{"compound": "ScInAlN3", "space_group": "Imm2", "method": "PET-OMat-S (machine-learned potential)", "ΔHf [eV per atom]": -0.86}
{"compound": "FeCo3", "space_group": "P4/mmm", "method": "WC", "ΔHf [eV per atom]": 0.03}
{"compound": "HgSnS2", "space_group": "P-6m2, #187", "method": "MACE-MPA-0 (machine-learned potential)", "remark": "doubtful: it includes the strain energy of another functional's geometry", "ΔHf [eV per atom]": -0.07}
{"compound": "TaNbP2", "space_group": "Imm2, #44", "method": "DFT-r2SCAN", "ΔHf [eV per atom]": -1.07}
{"compound": "NbV3S8", "space_group": "C2/m, #12", "method": "DFT-PBEsol", "ΔHf [eV per atom]": -0.88}
{"compound": "Mg3CdZn2Se6", "space_group": "P3m1, #156", "method": "DFT-r2SCAN", "ΔHf [eV per atom]": -1.12}
{"compound": "VMoP2", "space_group": "P3m1, #156", "method": "DFT-PBE", "ΔHf [eV per atom]": -0.75}
{"compound": "Ga5P2As2Sb", "space_group": "I-4m2, #119", "method": "DFT-PBEsol", "ΔHf [eV per atom]": -0.27}
{"compound": "Sb2InP3", "space_group": "P-6m2, #187", "method": "WC", "ΔHf [eV per atom]": 0.23}
{"compound": "Mg5Se4Te", "space_group": "Imm2", "method": "r2SCAN+D3(BJ)", "remark": "doubtful: it includes the strain energy of another functional's geometry", "ΔHf [eV per atom]": -1.37}
{"compound": "Ga2ScB3P6", "space_group": "P3m1, #156", "method": "DFT-PBE", "ΔHf [eV per atom]": -0.20}
{"compound": "InGaSe2", "space_group": "P-6m2, #187", "method": "PBE+D3(BJ)", "ΔHf [eV per atom]": -0.50}
{"compound": "MoW2Se9", "space_group": "Cmmm, #65", "method": "DFT-PBEsol", "ΔHf [eV per atom]": 0.18}
{"compound": "Mn2HgTe3", "space_group": "Imm2, #44", "method": "PET-OMat-S (machine-learned potential)", "remark": "not the ground state", "ΔHf [eV per atom]": -0.12}
{"compound": "Pb2Bi2Te5", "space_group": "Cm, #8", "method": "DFT-PBEsol", "ΔHf [eV per atom]": -0.22, "experiment": "Pb2Bi2Te5 (P-3m1): formation enthalpy = -225 kJ/mol"}
{"compound": "SiC", "space_group": "Pm", "method": "PET-MAD-S 1.6 (machine-learned potential)", "ΔHf [eV per atom]": 0.66, "experiment": "SiC (phase not stated): formation enthalpy = -66.98 kJ/mol (298 K)"}
{"compound": "HfRu2N3", "space_group": "P-3m1, #164", "method": "DFT (LDA)", "remark": "doubtful: it includes the strain energy of another functional's geometry", "ΔHf [eV per atom]": -0.55}
{"compound": "Zr3NbO8", "space_group": "R-3m, #166", "method": "DFT-PBEsol", "ΔHf [eV per atom]": -3.24}
{"compound": "Hg5Se4Te", "space_group": "I-4m2, #119", "method": "PET-OMat-S+D3(BJ) (machine-learned potential)", "ΔHf [eV per atom]": -0.14}
{"compound": "rock-salt ZrN", "space_group": "Fm-3m", "method": "DFT-PBEsol", "remark": "doubtful", "ΔHf [eV per atom]": -1.96, "experiment": "formation enthalpy = -87 kcal/mol (298 K)"}
{"compound": "ScInAl2N4", "space_group": "Pm, #6", "method": "PET-OMat-S (machine-learned potential)", "ΔHf [eV per atom]": -1.04}
{"compound": "CrSeO6", "space_group": "P4mm, #99", "method": "DFT-PBEsol", "ΔHf [eV per atom]": -0.79}
{"compound": "Rb3Sb2Cl9", "space_group": "P321, #150", "method": "DFT-r2SCAN", "remark": "doubtful: it includes the strain energy of another functional's geometry", "ΔHf [eV per atom]": -1.58}
{"compound": "ZrTiO4", "space_group": "P4/mmm", "method": "MACE-MPA-0 (machine-learned potential)", "ΔHf [eV per atom]": -3.15, "experiment": "ZrTiO4 (Pbcn): formation enthalpy = -2024.1 kJ/mol (298 K)"}
{"compound": "SnGeSi2O8", "space_group": "C2, #5", "method": "DFT-PBEsol", "ΔHf [eV per atom]": -2.12}
{"compound": "Pb2BiTaO6", "space_group": "Pmm2, #25", "method": "rev-vdW-DF2", "ΔHf [eV per atom]": -1.85}
{"compound": "Ga2PSb", "space_group": "R3m, #160", "method": "DFT-PBEsol", "ΔHf [eV per atom]": -0.18}
{"compound": "NbTe2 (niobium ditelluride)", "space_group": "R3m, #160", "method": "PET-OMat-S (machine-learned potential)", "remark": "doubtful: it includes the strain energy of another functional's geometry", "ΔHf [eV per atom]": -0.44}
{"compound": "Hg4SSe3", "space_group": "Pm, #6", "method": "DFT-PBEsol", "ΔHf [eV per atom]": -0.18}
{"compound": "BaPbPI", "space_group": "Pmm2, #25", "method": "revTPSS", "remark": "doubtful: it includes the strain energy of another functional's geometry", "ΔHf [eV per atom]": -0.64}
{"compound": "NbTiWSi6", "space_group": "P2", "method": "DFT-r2SCAN", "ΔHf [eV per atom]": -0.45}
{"compound": "Mn2PBr", "space_group": "R-3m, #166", "method": "DFT-r2SCAN", "remark": "not the ground state; doubtful: it includes the strain energy of another functional's geometry", "ΔHf [eV per atom]": -0.38}